DFT results

* Ca2Pd3Al4Ge in P-4m2: GAM (remark: doubtful: it includes the strain energy of another functional's geometry) formation energy -0.17 eV per atom